Simulation summary

At the PBEsol level, a (010) slab of cotunnite (PbCl2) (space group Pnma, orthorhombic) (6.7 Å slab) shows an IP of 7.24 eV.